First-principles data

Task: estimate the r2SCAN+rVV10 result for Nd3(OH)9·4H2O (Pm) (remark: 4f levels left out).
Answer: theoretical E<sub>gap</sub> 5.12 eV

Task: estimate the PBE result for CuVO3 (R32).
Answer: theoretical E<sub>gap</sub> 1.53 eV

Task: estimate the HSE06 result for KPrPdO<sub>3</sub> (C2/m, No. 12) (remark: 4f levels left out).
Answer: theoretical E<sub>gap</sub> 2.36 eV

Q: What does HSE06 give for Hf<sub>2</sub>Br<sub>6</sub>Cl (C2/m, No. 12)?
A: The theoretical E<sub>gap</sub> is 1.13 eV.

Task: estimate the HSE06 result for Rb<sub>3</sub>SeS<sub>2</sub> (P31m, No. 157).
Answer: theoretical E<sub>gap</sub> 2.27 eV

Task: estimate the HSEsol result for PdPtS<sub>2</sub> (P4<sub>2</sub>/m, No. 84).
Answer: theoretical E<sub>gap</sub> 0.92 eV

Q: What does r2SCAN+U give for beta-CrPO4 (Cmcm)?
A: The theoretical E<sub>gap</sub> is 2.76 eV.

Task: estimate the HSE06 result for Ho<sub>3</sub>SbS<sub>6</sub> (R3, No. 146) (remark: 4f levels left out).
Answer: theoretical E<sub>gap</sub> 2.41 eV